Calculated properties

r2SCAN gives ordered Hf₀.₂₅Zr₀.₂₅Ti₀.₅O₂ (Pm) a cell parameter a of 5.290 angstrom, a unit-cell edge length b of 3.392 angstrom, a c-axis lattice parameter of 7.399 angstrom, a crystallographic density Dx of 6.340 g/cc, an average nearest-neighbor distance of 1.977 angstrom and an angle between the a and c axes of the conventional cell of 103.3 °. When HfN (B1, Fm-3m) is measured, the formation enthalpy is -88.2 kcal/mol, or -1.91 eV/atom (298 K). PBEsol gives HfN (P6₃/mmc) a formation enthalpy of -1.93 eV/atom. PW91 gives HfV₃O₈ (P-4m2) a magnetic moment of 0.25 Bohr magnetons per atom. PBEsol gives V₃W₄N₇ (P3m1) (-0.8% [0001] uniaxial strain) an average volume per atom of 9.3 Å^3/atom. CHGNet 0.3.0 (machine-learned potential) gives Ba₂TaIrO₆ (P4/mmm) ((001) biaxial strain, ε = +3%) an elastic strain energy of 19.08 meV atom⁻¹ and an average in-plane stress (σxx + σyy)/2 (tensile > 0) of 7.079 GPa. PBE gives IrPd3Si4 (Pm) (+3% uniaxial strain along [001], other dimensions held) an average nearest-neighbor distance of 2.449 angstrom, a shortest bond length from Pd to its first coordination sphere of 2.434 angstrom and a longest Pd bond length in the first coordination shell of 3.031 angstrom. PET-OMat-S (machine-learned potential) gives YRe₂SiC (Cmcm) ((001) biaxial strain, ε = +2%) an average volume per atom of 16.1 Å^3/atom. PBE+U predicts that LaBiFe₂O₆ (P4/mmm) has a magnetic moment of 0.99 Bohr magnetons per atom. PBEsol predicts that YScSi₂O₇ (C2) (+1.6% equibiaxial strain in (100), other strain components zero) has a harmonic average of the effective mass of holes over crystal directions of 2.681 m_0, an elastic strain energy of 5.631 meV atom⁻¹ and an average in-plane stress (σxx + σyy)/2 (tensile > 0) of 4.752 GPa. EAM (force field) predicts that antifluorite Mg₂Pb (+1.5% [001] uniaxial strain) has a lowest zone-center optical phonon frequency (negative if imaginary) of 154.8 1/cm. PBE gives CrTaS₄ (Cmmm) a magnetic moment of 0.45 Bohr magnetons per atom. SevenNet-0 (machine-learned potential) predicts that CdMnSSe (R3m) ((0001) biaxial strain, ε = +1%) has an average volume per atom of 20.9 Å^3/atom. r2SCAN gives SrPbTi2O6 (Pmm2) (+4.5% shear strain between [001] and [100]) an elastic strain energy of 5.967 meV atom⁻¹ and a tangential stress of 3.532 GPa. r2SCAN predicts that a two-dimensional (2D) nanosheet of Sb₂Se₂Te (in-plane strain: +3%, biaxial) (remark: doubtful) has an elastic strain energy of 13.75 meV atom⁻¹. r2SCAN predicts that ordered Si₀.₅Sn₀.₅ (P-3m1) has an electronic DOS in a window of about ±0.2 eV centered on the Fermi energy of 0.246 states/eV per atom. PBEsol gives FeCoPt2 (R3m) a magnetic moment of 1.27 Bohr magnetons per atom.